Within transition-state theory on HSE06-D3(BJ)//r2SCAN+rVV10 (no better than guessing on published processes), the initial uptake of dicarbonyl(cyclopentadienyl)cobalt with no inhibitor on Cu2O(100) with 5.6 bridging OH per nm² (a model of copper's native oxide) versus amorphous SiO2 with 4.1 OH per nm² (precursor at 10 Pa) (remark: r2SCAN+rVV10 missed its lab check on sticking probabilities; first steps on ideal surfaces, not a film's selectivity; one patch of a glass that a learned potential made; the slab has a lower form; this approach missed its lab check on selectivity; uptake on SiO2 may be too low; uptake on oxidised Cu may be too low) is found to have a log10 of the uptake rate on oxidised Cu over that on SiO2 at 150 °C of 6.3 and a log10 of the uptake rate on oxidised Cu over that on SiO2 at 250 °C of 5.0.